First-principles data

AlCoRu (space group F-43m, no. 216), neutral vacant ruthenium site (Va_Ru), 24-atom simulation cell
functional: GGA-PBEsol
mean outward shift of the defect site's first shell of neighbours: -0.158 Å
largest shift of a host atom: 1.428 Å

V3B2 (space group P4/mbm), F substituting for B, 1 in 12
functional: OFR2
density of states within about 0.4 eV of the Fermi level: 0.410 states/eV per atom

La2Mn3P4Rh (space group P-4m2, no. 115)
functional: r2SCAN+rVV10
density of states within about 0.4 eV of the Fermi level: 0.738 states/eV per atom

Au4Ca5Ge (space group P4/mmm, no. 123)
functional: PET-OMAD-S (machine-learned potential)
formation energy: -0.71 eV per atom

AlPt9Sn2 (space group P4/mmm, no. 123), neutral vacant platinum site (Va_Pt) (site 3 of 4), 24-atom supercell, elemental reference states
functional: r2SCAN+rVV10+SOC
remark: doubtful: it includes the strain energy of another functional's geometry
formation energy: 1.23 eV

yttrium oxyorthogermanate (space group C2/c, no. 15)
functional: HSE
formation energy: -3.06 eV per atom

L21 InPt2Sc (1 1 0), 4.6-Å-thick slab
functional: PET-MAD-S 1.6 (machine-learned potential)
surface energy: 1.05 J/m²

CoFeMn2 (11-20) (space group R3m, no. 160), 4.9-Å-thick slab
functional: GGA-PBEsol
remark: doubtful
work function: 4.21 eV

CHfN3Zr3 (1 1 0) (space group P4mm, no. 99), 9.1-Å-thick slab
functional: HISS
work function: 2.10 eV

PdAuAg6 (space group P-6m2), neutral Ag interstitial, 24-atom cell, from the pure elements
functional: AM05
remark: doubtful: it includes the strain energy of another functional's geometry
formation energy: 2.65 eV

AlCuLaSi2 (space group I-4m2, no. 119)
functional: LDA
density of states within about 0.2 eV of the Fermi level: 0.430 states/eV per atom

Cd2Mg2SeTe3 (space group R3m, no. 160), antimony incorporated on the tellurium sublattice (Sb_Te) (site 1 of 3), site fraction 1/12
functional: r²SCAN
remark: doubtful: the moment doesn't fit the electron count, so bands are partly filled on this k-mesh
net spin moment of the cell: 0.779 μB
largest spin moment on one atom: 0.190 μB